compound  space group  functional  V/N [Å³/atom]
Na3NiO2  P42/mnm  mBEEF  15.0